DFT results

Calculations on a Pt_{Mg} center in rock-salt MgO (charge 0, spin 1, about Oh symmetry, nucleus: O with 5 Mg at 2.02 to 2.12 Å and 1 Pt at 2.23 Å, 2.23 Å from the atom with the most spin, mean of 6 alike) with DFT-HSE06 yield a net p spin on the atom (in its PAW sphere) of 0.085 electrons.
With DFT-HSE06, we obtain for Sr_{Zr}–N_{O} in baddeleyite (ZrO2) (charge +2, spin 1/2, on the O site with 3 Zr at a mean 2.09 Å, about C1 symmetry, nucleus: N with 2 O at 1.34 to 1.36 Å and 2 Zr at 2.41 to 2.63 Å, part of the defect and with the most spin) a net p spin on the atom (in its PAW sphere) of 0.470 electrons.
With DFT-HSE06, we obtain for Y_{Zr}–F_{O} in ordered Hf0.5Zr0.5O2 [Pc] (polar orthorhombic phase, Hf and Zr in alternate (001) planes, charge +1, spin 1/2, on the O site with 1 Hf and 2 Zr at a mean 2.11 Å, about C1 symmetry, nucleus: O with 2 Hf at 2.12 to 2.17 Å, 1 Y at 2.37 Å and 1 O at 2.39 Å, with the most spin) (remark: a lower, rearranged state exists) a net p spin on the atom (in its PAW sphere) of 0.558 electrons.
With DFT-HSE06, we obtain for Zr_{Al}–B_{Al} in w-AlN (charge -1, spin 1, about Cs symmetry, nucleus: N with 4 Al at 1.87 to 1.91 Å, 3.74 Å from the atom with the most spin, mean of 2 alike) (remark: sensitive to the k-mesh) a net p spin on the atom (in its PAW sphere) of 0.017 electrons.
With DFT-HSE06, we obtain for Ta_{Hf}–Al_{Hf} in o-HfO2 [Pca21] (charge +1, spin 1/2, about C1 symmetry, nucleus: O with 1 Al at 1.95 Å and 2 Hf at 2.33 to 2.46 Å, with the most spin) (remark: the electron may be partly the host's own) a net p spin on the atom (in its PAW sphere) of 0.643 electrons.
With DFT-HSE06, we obtain for Be on Ga's site next to Hf on Ga's site in β-Ga2O3 [C2/m] (charge +1, spin 1/2, on the Ga site with 4 O at a mean 1.84 Å and the Ga site with 6 O at a mean 2.00 Å, about C1 symmetry, nucleus: O with 1 Be at 1.87 Å and 2 Ga at 2.11 Å, with the most spin) a net p spin on the atom (in its PAW sphere) of 0.722 electrons.
With DFT-HSE06, we obtain for a Mn_{B} center in cubic BN (charge -1, spin 5/2, about Td symmetry, nucleus: N with 4 B at 1.54 to 1.57 Å, 3.99 Å from the atom with the most spin, mean of 12 alike) a net p spin on the atom (in its PAW sphere) of 0.005 electrons.
With DFT-HSE06, we obtain for a Ru_{i} center in alpha-Al2O3 [R-3c] (charge +3, spin 1/2, about C1 symmetry, nucleus: O with 3 Al at 1.86 to 2.11 Å and 1 Ru at 1.93 Å, 1.93 Å from the atom with the most spin) a net p spin on the atom (in its PAW sphere) of 0.041 electrons.
Calculations on Ga on In's site next to N on O's site in bixbyite In2O3 [Ia-3] (charge 0, spin 1/2, on the In site with 6 O at a mean 2.19 Å, about C1 symmetry, nucleus: N with 1 Ga at 2.00 Å and 3 In at 2.18 to 2.49 Å, part of the defect and with the most spin) with DFT-HSE06 yield a net p spin on the atom (in its PAW sphere) of 0.533 electrons.
Calculations on F_{i}–Li_{Ga} in wurtzite GaN (charge -2, spin 1/2, about Cs symmetry, nucleus: N with 4 Ga at 1.93 to 1.98 Å, 2.84 Å from the atom with the most spin, mean of 2 alike) with DFT-HSE06 yield a net p spin on the atom (in its PAW sphere) of 0.013 electrons.
Calculations on Si_{Hf}–P_{Si} in zircon-type HfSiO4 (charge 0, spin 1/2, about C1 symmetry, nucleus: O with 1 Si at 1.59 Å and 1 Hf at 2.09 Å, 2.69 Å from the atom with the most spin) with DFT-HSE06 yield a net p spin on the atom (in its PAW sphere) of 0.023 electrons.
With DFT-HSE06, we obtain for Sn on Si's site next to interstitial Cu in alpha-quartz SiO2 [P3221] (charge +2, spin 1/2, about C1 symmetry, nucleus: O with 2 Si at 1.68 Å and 1 Cu at 1.91 Å, 1.91 Å from the atom with the most spin) a net p spin on the atom (in its PAW sphere) of 0.038 electrons.
Calculations on a vacancy of Si in ZrSiO4 [I41/amd] (charge 0, spin 1, about C1 symmetry, nucleus: O with 1 O at 1.20 Å and 2 Zr at 2.46 to 2.68 Å, 1.2 Å from the atom with the most spin) with DFT-HSE06 (remark: a lower, rearranged state exists; the state is in doubt) yield a net p spin on the atom (in its PAW sphere) of 0.659 electrons.
With DFT-HSE06, we obtain for V_{O}–Al_{Ge} in alpha-quartz GeO2 (charge 0, spin 1/2, about C1 symmetry, nucleus: O with 2 Ge at 1.74 to 1.75 Å, 3.32 Å from the atom with the most spin) a net p spin on the atom (in its PAW sphere) of 0.003 electrons.
With DFT-HSE06, we obtain for Si_{C}–Be_{C} in cubic diamond (C) (charge -1, spin 1/2, about C3v symmetry, nucleus: Be with 3 C at 1.61 Å and 1 Si at 1.86 Å, part of the defect, 1.86 Å from the atom with the most spin) a net p spin on the atom (in its PAW sphere) of 0.158 electrons.